First-principles data

1. HfMoCN (space group P3m1), -2% biaxial strain in the (0001) plane: DFT-PBEsol lattice parameter a 2.913 Å, lattice constant c 5.778 Å, density ρ 11.75 g/cm³, mean distance to the closest neighbouring atom 2.177 Å, shortest Mo–neighbor distance in the first coordination shell 2.135 Å, distance from Mo to its farthest first-shell neighbor 2.157 Å
2. VNbSi4 (space group C2/m): SCAN (remark: doubtful: the average over energy may be far from the value at the Fermi level itself, and can even change the other way) mean density of states in a window of roughly ±0.2 eV centred on EF 0.337 states/eV per atom